{"compound": "β-Si3N4(0001) with respective NH2 and NH surface densities of 6.0 and 6.0 nm⁻²", "system": "reaction N-H* + N-ZnEt* → (N)2Zn* + C2H6 (later ligand exchange; following N-H* + ZnEt2 → N-ZnEt* + C2H6; the grafted Zn is bonded to one N and one NH2 of the surface), lateral cell size 1.50 nm²", "method": "RPBE//r2SCAN+rVV10", "remark": "r2SCAN+rVV10 missed its lab check on barriers; a lower path may exist; may be largely strain", "E_a [eV]": 1.57, "E_a,rev (from adsorbed products) [eV]": 1.39}
{"compound": "otherwise H-covered Ge(001)-2×1", "system": "reaction Br* + H* → HBr(g) (recombinative desorption) at facing atoms of two dimer rows (Ge-Br and Ge-H), 2.56 nm² cell", "method": "rev-vdW-DF2//r2SCAN+rVV10", "remark": "r2SCAN+rVV10 missed its lab check on barriers; a spin crossing wasn't calculated", "E_a [eV]": 2.09}
{"compound": "hydroxylated monoclinic HfO2 (-111) with terminal and bridging OH densities of 2.3 and 2.3 nm⁻² respectively", "system": "reaction O-H* + PCl3 → O-PCl2* + HCl (first ligand exchange), lateral cell size 1.31 nm²", "method": "rev-vdW-DF2//r2SCAN+rVV10", "remark": "r2SCAN+rVV10 missed its lab check on barriers; the barrier may be largely the molecule's release from another site; the saddle covers only part of the step", "activation energy E_a measured from the adsorbed state [eV]": 0.63, "E_TS relative to the separated reactants [eV]": -0.17, "overall energy barrier including desorption (largest rise from any state to a subsequent one) [eV]": 0.94}
{"compound": "OH-terminated α-cristobalite SiO2(101) with 4.9 OH nm⁻² as single silanols", "system": "reaction In-O-H* + GaMe3 → In-O-GaMe2* + CH4 (next cycle's ligand exchange; following O-H* + InMe3 → O-InMe2* + CH4 and then O-InMe2* + H2O → O-InMe(OH)* + CH4 and then O-InMe(OH)* + H2O → O-In(OH)2* + CH4; the grafted In is bonded to one O and one OH of the surface), lateral cell size 1.63 nm²", "method": "HSE06-D3(BJ)//r2SCAN+rVV10 with a ωB97M-V cluster correction", "remark": "r2SCAN+rVV10 missed its lab check on barriers; a barrierless path may exist; a higher saddle may lie on the way; the saddle covers only a later part of the step; the starting surface has a lower form", "E_act, referenced to the start of the path [eV]": 1.78, "E_TS relative to the separated reactants [eV]": -0.26}
{"compound": "InGaZnO4 glass", "system": "reaction Ga-O + H2O → Ga-OH + H-O of one molecule with one Ga-O bond, at the bond with the lowest TS energy found", "method": "r2SCAN on r2SCAN+rVV10 geometries", "remark": "barely checked against measurements; a learned potential made the glass; probably about 0.2 eV too low, to judge by coupled cluster on molecules; the search is unsure in glasses with a metal; the molecule may have easier ways to react; a higher saddle may lie on the way; includes the molecule's move from another atom, where it may react more easily", "reaction barrier measured from the molecule's most stable state beside the bond [eV]": 0.87}
{"compound": "hydroxylated α-Al2O3(0001), with 15.3 bridging OH per nm²", "system": "reaction O-H* + InCp → O-In* + CpH (first ligand exchange), 1.37 nm² cell", "method": "HSE06-D3(BJ)//r2SCAN+rVV10", "remark": "r2SCAN+rVV10 missed its lab check on barriers", "activation energy E_a measured from the adsorbed state [eV]": 1.33, "E_TS relative to the separated reactants [eV]": 0.65, "E_a,rev (from adsorbed products) [eV]": 0.69, "overall energy barrier including desorption (largest rise from any state to a subsequent one) [eV]": 1.33}
{"compound": "clean GaAs(110)", "system": "etch step *Ga + *AsH2 + HBr(g) → *Ga-Br + AsH3(g) (HBr turning AsH2 into AsH3; once the site has reacted with 2 HBr), 1.35 nm² slab model", "method": "r2SCAN+rVV10", "remark": "not checked against measurements; the barrier may be largely the molecule's release from another site", "E_a (from the adsorbed state) [eV]": 0.44, "barrier height relative to the separated reactants [eV]": -0.24, "reverse barrier height measured from the adsorbed product state [eV]": 0.95}
{"compound": "Si(111), with one OH on each top Si atom", "system": "etch step (*Si)3Si(OH) + HF(g) + HF(g) → (*Si)3SiF + HF(g) + H2O(g) (HF replacing OH, with a second HF as the proton's relay), 1.15 nm² cell", "method": "HSE06-D3(BJ)//r2SCAN+rVV10 with a ωB97M-V cluster correction", "remark": "r2SCAN+rVV10 missed its lab check on barriers; a higher saddle may lie on the way", "E_a (from the adsorbed state) [eV]": 1.09, "barrier height relative to the separated reactants [eV]": -0.40, "reverse barrier height measured from the adsorbed product state [eV]": 1.15, "overall energy barrier (largest increase from any state to a subsequent one, including desorption) [eV]": 1.25}